Calculated properties

HSE06 run on monoclinic HfO2 (P21/c), defect pair of a Zr substitutional on Hf and a Sn substitutional on Hf, charge -1, spin 1/2, about C1 symmetry, nucleus: O with 2 Hf at 2.01 to 2.10 Å and 1 Sn at 2.07 Å, 2.07 Å from the atom with the most spin (remark: this charge is never the stable one) finished: ¹⁷O A_iso = -64.0 MHz, anisotropic part b of the ¹⁷O hyperfine interaction (A∥ = a_iso + 2b) = -9.51 MHz, ¹⁷O quadrupolar coupling constant CQ = -2.07 MHz, electric field gradient asymmetry parameter = 0.55, Voronoi atomic spin population ρ = 0.061 electrons, site-projected net spin of s character (PAW sphere) = 0.007 electrons
PBEsol on HSE06 geometries run on alpha-Al2O3 (R-3c), Ge on Al's site next to Ge on Al's site, charge -1, spin 1/2, about C1 symmetry, nucleus: O with 2 Al at 1.80 to 1.92 Å and 2 Ge at 1.90 to 2.15 Å, 1.9 Å from the atom with the most spin (remark: this charge is never the stable one) finished: ¹⁷O A_iso = -27.5 MHz, anisotropic part b of the ¹⁷O hyperfine interaction (A∥ = a_iso + 2b) = -10.5 MHz, ¹⁷O quadrupolar coupling constant CQ = 3.73 MHz, Voronoi atomic spin population ρ = 0.063 electrons
HSE06 run on alpha-quartz GeO2, Mg substitutional on Ge, charge +1, spin 3/2, about C2 symmetry, nucleus: O with 1 Ge at 1.82 Å and 1 Mg at 1.97 Å, with the most spin, mean of 2 alike (remark: a lower, rearranged state exists; the ground state is unsure) finished: ¹⁷O A_iso = -14.6 MHz, anisotropic part b of the ¹⁷O hyperfine interaction (A∥ = a_iso + 2b) = -44.6 MHz, ¹⁷O quadrupolar coupling constant CQ = -14.7 MHz, electric field gradient asymmetry parameter = 0.61, Voronoi atomic spin population ρ = 0.918 electrons, site-projected net spin of s character (PAW sphere) = 0.012 electrons
HSE06 run on ZrHfO4 (Pc), defect pair of a vacancy on the O sublattice and an Y substitutional on Hf, polar orthorhombic phase, Hf and Zr in alternate (001) planes, charge 0, spin 1/2, on the O site with 2 Hf and 1 Zr at a mean 2.11 Å, about C1 symmetry, nucleus: O with 2 Hf at 2.08 to 2.34 Å and 2 Zr at 2.17 to 2.22 Å, 2.22 Å from the atom with the most spin finished: ¹⁷O A_iso = -13.1 MHz, anisotropic part b of the ¹⁷O hyperfine interaction (A∥ = a_iso + 2b) = -4.43 MHz, Voronoi atomic spin population ρ = 0.072 electrons, site-projected net spin of s character (PAW sphere) = 0.001 electrons, local p-channel spin population (PAW-sphere projection) = 0.017 electrons
HSE06 run on monoclinic Ga2O3, defect pair of a vacancy on the O sublattice and a Ca substitutional on Ga, charge 0, spin 1/2, on the O site with 3 Ga at a mean 1.91 Å and the Ga site with 6 O at a mean 2.00 Å, about C1 symmetry, nucleus: O with 3 Ga at 1.85 to 1.97 Å, 3.28 Å from the atom with the most spin (remark: this charge is never the stable one) finished: ¹⁷O A_iso = -13.9 MHz, anisotropic part b of the ¹⁷O hyperfine interaction (A∥ = a_iso + 2b) = -2.03 MHz, ¹⁷O quadrupolar coupling constant CQ = 4.79 MHz, electric field gradient asymmetry parameter = 0.49, Voronoi atomic spin population ρ = 0.024 electrons, site-projected net spin of s character (PAW sphere) = 0.002 electrons
PBEsol on HSE06 geometries run on cubic Y2O3 (Ia-3), defect pair of a Si substitutional on Y and a N substitutional on O, charge +3, spin 1/2, on the Y site with 6 O at a mean 2.28 Å, about C1 symmetry, nucleus: O with 1 N at 1.38 Å and 3 Y at 2.30 to 2.55 Å, 1.38 Å from the atom with the most spin finished: ¹⁷O A_iso = -8.02 MHz, anisotropic part b of the ¹⁷O hyperfine interaction (A∥ = a_iso + 2b) = -35.6 MHz, ¹⁷O quadrupolar coupling constant CQ = -10.9 MHz, Voronoi atomic spin population ρ = 0.211 electrons
DD-PBE0 on HSE06 geometries run on hafnon (HfSiO4), defect pair of Si on the Hf site and a F substitutional on O, charge 0, spin 1/2, about C1 symmetry, nucleus: O with 1 Si at 1.60 Å and 1 Hf at 2.15 Å, 2.45 Å from the atom with the most spin finished: ¹⁷O A_iso = -88.2 MHz, anisotropic part b of the ¹⁷O hyperfine interaction (A∥ = a_iso + 2b) = -7.86 MHz, ¹⁷O quadrupolar coupling constant CQ = 2.61 MHz, Voronoi atomic spin population ρ = 0.064 electrons
DD-PBE0 on HSE06 geometries run on low quartz (SiO2), defect pair of Li at an interstitial site and a Ga substitutional on Si, charge +1, spin 1/2, about C1 symmetry, nucleus: O with 2 Si at 1.59 to 1.64 Å, 2.54 Å from the atom with the most spin (remark: HSE06, which gave the structure, may spread the hole too far) finished: ¹⁷O A_iso = -3.59 MHz, anisotropic part b of the ¹⁷O hyperfine interaction (A∥ = a_iso + 2b) = -7.56 MHz, ¹⁷O quadrupolar coupling constant CQ = -5.35 MHz, Voronoi atomic spin population ρ = 0.037 electrons
PBEsol on HSE06 geometries run on baddeleyite (ZrO2), Cr substitutional on Zr, charge 0, spin 1, about C1 symmetry, nucleus: O with 1 Cr at 1.80 Å and 2 Zr at 2.15 to 2.20 Å, 1.8 Å from the atom with the most spin finished: ¹⁷O A_iso = 3.93 MHz, anisotropic part b of the ¹⁷O hyperfine interaction (A∥ = a_iso + 2b) = -5.59 MHz, ¹⁷O quadrupolar coupling constant CQ = -2.57 MHz, Voronoi atomic spin population ρ = -0.002 electrons
r²SCAN on HSE06 geometries run on MgO (Fm-3m), B on Mg's site next to a vacancy of O, charge 0, spin 1/2, about Cs symmetry, nucleus: O with 5 Mg at 1.96 to 2.05 Å, 2.81 Å from the atom with the most spin, mean of 2 alike (remark: in a test radical the isotropic part was over 25% off the all-electron value) finished: ¹⁷O A_iso = -28.8 MHz, anisotropic part b of the ¹⁷O hyperfine interaction (A∥ = a_iso + 2b) = -4.78 MHz